DFT results

compound, case, functional, remark, thermochemical threshold energy at 0 K [eV]
"the gas-phase dissociative ionization e⁻ + 1,3-C4F6 → C2F3⁺ + C2F3 + 2 e⁻", "parent molecule: hexafluoro-1,3-butadiene", B2GP-PLYP-D3(BJ)//ωB97X-D3(BJ), this method's mean absolute error is over its lab check's limit; a ground state's spin is unsure, 15.39
the gas-phase dissociative ionization e⁻ + CoO(OH) → CoO + OH⁺ + 2 e⁻, -, r2SCAN-D4//ωB97X-D3(BJ), not checked against measurements, 17.03